We ran DD-PBE0 on interstitial H in amorphous In-W oxide (In:W = 5:1) (165-atom sample no. 5) (remark: a learned potential made the glass; the activation energy is too high, to judge by measurements on In-Ga-Zn oxides) and found that its long-range diffusion barrier relative to the most stable site, q = +1 is 1.09 eV.
We ran HSE06 on r²SCAN geometries on an O atom (bonded to 1 In and 2 Ga; 3.22 Å from the defect) at interstitial H (charge -1; as H on metal; nearest metals Ga at 1.7 Å, Ga at 1.8 Å, Ga at 2.6 Å, Zn at 2.7 Å and In at 3.1 Å) in amorphous indium gallium zinc oxide with an atomic ratio of In:Ga:Zn = 1:4:1 (remark: such values missed their lab check; a learned potential made the glass; usually not the lowest form at this charge) and found that its ¹⁷O quadrupolar coupling constant C_Q is 5.96 MHz.
We ran binary-encounter-Bethe (BEB) theory on G0W0 levels//ωB97X-D3(BJ) on gaseous GaMe2(AsH3) (name: (arsine)dimethylgallium) (remark: not checked against measurements) and found that its total EI cross section (50 eV) is 15.8 Å², its total EI cross section (70 eV) is 16.1 Å², its total EI cross section (100 eV) is 15.2 Å², its total EI cross section (200 eV) is 11.8 Å², its total EI cross section (500 eV) is 6.93 Å² and its total EI cross section (1000 eV) is 4.26 Å².
We ran ωB97M-V//ωB97X-D3(BJ) on the gas-phase dissociation La(SiMe3)Cl2 → LaCl2 + SiMe3 (remark: not checked against measurements) and found that its ΔE$_{diss}$(0 K) is 2.46 eV.